Computed values

baddeleyite (ZrO2), Ca–F complex (Ca(Zr)–F(O)), charge 0, spin 1/2, on the O site with 3 Zr at a mean 2.09 Å, about C1 symmetry, nucleus: Zr with 7 O at 1.99 to 2.35 Å, 2.14 Å from the atom with the most spin
functional: HSE06
remark: this charge is never the stable one
e²qQ/h (⁹¹Zr): -41.0 MHz
η_EFG: 0.11
net spin within the atom's Voronoi cell: -0.013 electrons
s contribution to the site's PAW-sphere spin magnetisation: -0.003 electrons
Nd↑ − Nd↓ in the atom's PAW sphere: -0.011 electrons